[PBEsol] Hf-Ru-Os compound Hf3RuOs2 (P-3m1, trigonal): phonon-limited resistivity along the most conductive direction at 300 K = 4.26 μΩ cm, resistivity anisotropy ρ_max/ρ_min = 1.00, ρ_ph(77 K) from Ziman's resistivity formula = 0.61 μΩ cm, phonon-limited TCR at 300 K = 0.365 % per K, Drude scattering time τ at 300 K = 55.9 fs, DFT-PBEsol intraband plasma frequency = 4.53 eV
[isotropic Eliashberg theory in r2SCAN] Ni-Zn-In compound Ni2ZnIn (Fm-3m, cubic), spin-orbit: if heavy: T_c from the isotropic Eliashberg equations using r2SCAN with any SOC correction applied = 0.0 K
[Boltzmann equation in the hybrid HSE06, with Ca's mass set to 209] CaCuPt2O6 (calcium copper platinum oxide) (Cmmm, orthorhombic), temperature: 300, mass of: Ca, mass: 209.0: mean frequency-normalised phonon broadening at 300 K from HSE06 Boltzmann transport with one element's atomic mass artificially changed = 0.57 %, κ_C/(κ_P + κ_C) at T = 300 K (phonon BTE, HSE06, mass substitution on one element) = 0.49 %, four-phonon scattering fraction for heat-carrying phonons at 300 K (BTE, HSE06, one element's mass changed) = 5.5 %, 50% heat accumulation mean free path Λ_50 at 300 K from the Boltzmann transport equation (HSE06, mass substitution on one element) = 130.1 nm
[HSE06+D3] RbZnInAs2 (rubidium zinc indium arsenide) (Pnma, orthorhombic): theoretical smallest direct band-gap energy E_g,dir = 0.84 eV, ρ = 5.59 g/cc, decomposition energy ΔE_d (compound minus competing phases) = -37 meV/atom